B on the Ge site in Ge₄Se₃S (space group P1̄) (ordered alloy, 2i site 3-fold coordinated by Se, average bond length 2.55 Å, elemental reservoirs) was studied in hybrid DFT (HSE06) (remark: not checked against measurements), where its defect formation energy with E_F halfway between the VBM and CBM equals 1.34 eV, its most stable charge state with the Fermi level at midgap equals 1 e, its formation energy at the VBM for charge state +1 equals 0.60 eV and its formation energy at the VBM for charge state -1 equals 2.71 eV.

C on B's site in Al7BN8 (space group Cm) (an ordered alloy, with the pure elements as reservoirs) was studied in r²SCAN with HSE06 band edges (remark: not checked against measurements), where its defect formation energy with E_F halfway between the VBM and CBM equals 4.49 eV and its most stable charge state with the Fermi level at midgap equals 1 e.

Within hybrid DFT (HSE06), Pb on the Ti site in anatase TiO₂ (each chemical potential set to the energy per atom of the pure element) (remark: a hybrid suits this metal reservoir poorly; not checked against measurements) is found to have a defect formation energy with E_F halfway between the VBM and CBM of 8.29 eV, a most stable charge state with the Fermi level at midgap of 0.00 e and a formation energy at the VBM for charge state 0 of 8.29 eV.

Within r²SCAN with HSE06 band edges, a substitutional As dopant in Si-I (each chemical potential set to the energy per atom of the pure element) (remark: not checked against measurements) is found to have a defect formation energy with E_F halfway between the VBM and CBM of 0.09 eV and a most stable charge state with the Fermi level at midgap of 1 e.